Computed values

| Compound | Case | Method | Remark | 0 K thermochemical limit for the reaction [eV] |
|---|---|---|---|---|
| gas-phase dissociative electron attachment e⁻ + AlH2(hmds) → AlH(hmds) + H⁻ | hmds: bis(trimethylsilyl)amido | ωB97M-V//ωB97X-D3(BJ) | not checked against measurements | 2.91 |
| the gas-phase dissociative electron attachment e⁻ + POF3 → PF3 + O⁻ | - | CCSD(T)//ωB97X-D3(BJ) | not checked against measurements | 4.19 |
| gas-phase dissociative electron attachment e⁻ + 1-C4F8 → CF2CFCF2CF2 + F⁻ | parent molecule: octafluoro-1-butene | B2GP-PLYP-D3(BJ)//ωB97X-D3(BJ) | not checked against measurements | 1.88 |
| gas-phase dissociative ionization e⁻ + Hf(NHMe)(OMe)3 → Hf(NHMe)(OMe)2⁺ + OCH3 + 2 e⁻ | - | r2SCAN-D4//ωB97X-D3(BJ) | not checked against measurements | 10.65 |
| dissociative (e,2e) reaction of gas-phase CF$_{3}$OH leading to neutral CF$_{3}$O and the H⁺ ion | parent molecule: trifluoromethanol | CCSD(T)//ωB97X-D3(BJ) | - | 18.67 |
| dissociative electron attachment to gas-phase V(NH$_{2}$)$_{3}$ producing V(NH$_{2}$)$_{2}$⁻ and NH$_{2}$ | - | r2SCAN-D4//ωB97X-D3(BJ) | not checked against measurements; a ground state's spin is unsure | 3.12 |
| gas-phase electron-impact dissociative ionization e + Pt(OH)$_{2}$ → Pt(OH)⁺ + OH + 2e | - | r2SCAN-D4//ωB97X-D3(BJ) | not checked against measurements; a ground state's spin is unsure | 13.00 |
| the gas-phase dissociative electron attachment e⁻ + GeHMeCl2 → GeMeCl2 + H⁻ | - | r2SCAN-D4//ωB97X-D3(BJ) | not checked against measurements | 2.58 |